Calculated properties

Calculations on Zr3Au2Ga (No. 123) with r2SCAN+rVV10+SOC yield a volume per atom of 18.8 Å³/atom.

With PET-OMat-S+D3(BJ) (machine-learned potential), we obtain for Na2AgCl3 (Immm) (-1% biaxial strain in the (001) plane) a strain energy per atom of 0.721 meV per atom and an average of the two in-plane principal stresses (tension taken as positive) of -0.541 GPa.

With optB88-vdW, we obtain for LaTi2Al4 (No. 139) a DOS near E_F (about ±0.2 eV) of 1.100 states/eV per atom.

With r²SCAN, we obtain for InGa2Si (No. 47) a calculated band-gap energy of 0.00 eV.

Calculations on LaAlTa2O8 (No. 10) with HSE06 yield a volume per atom of 12.3 Å³/atom.

With SevenNet-l3i5 (machine-learned potential), we obtain for Sc2Ge (No. 194) a lowest optical phonon frequency at Γ (imaginary shown as negative) of 74.33 1/cm.

With PBEsol, we obtain for VPd2Ag (No. 69) a DOS near E_F (about ±0.4 eV) of 0.793 states/eV per atom, a G_VRH of 74.98 GPa, an isotropic Young's modulus in the Voigt–Reuss–Hill (VRH) scheme of 197.3 GPa, a Γ-point frequency of the computational cell's topmost phonon branch of 236.2 1/cm, a maximum local spin moment of 1.553 Bohr magnetons and a ν (Hill average) of 0.316.

With PET-MAD-S 1.6 (machine-learned potential), we obtain for Pb2Ag2SeTeF2 (P4mm) a lowest optical phonon frequency at Γ (imaginary shown as negative) of 17.83 1/cm.

With LDA, we obtain for KPbIrH6 (No. 156) a volume per atom of 11.9 Å³/atom.

Calculations on Al2Ge (No. 194) with rVV10 (remark: without LO-TO splitting) yield an ω_max(Γ) of 383 1/cm.

With MACE-MPA-0+D3(BJ) (machine-learned potential), we obtain for Sr2ZnCdO2Te2 (No. 8) a G_VRH of 22.31 GPa, an isotropic Young's modulus in the Voigt–Reuss–Hill (VRH) scheme of 57.21 GPa, a Γ-point frequency of the computational cell's topmost phonon branch of 472.8 1/cm, a ΔH_mix relative to SrZnOTe (Cmc21) and SrCdOTe (Cmc21) of -7.777 meV per atom, a ν (Hill average) of 0.282 and a longitudinal sound velocity v_l (polycrystalline) of 3.668 km s⁻¹.

With PBEsol, we obtain for Ba4AsTe2I (No. 139) a conduction-band effective mass of 0.32 m_e.